First-principles data

Compound	Method	Remark	Result
amorphous Sb40Se32Te28	r2SCAN+rVV10	a learned potential made the glass	electronic dielectric constant εel 15.1; zero-frequency dielectric constant 45.4
amorphous Hf51Si38Al11 oxide	r2SCAN+rVV10	a learned potential made the glass; this method failed its lab check; its conductivities tend to be low	AF thermal conductivity at 600 K 0.816 W/m·K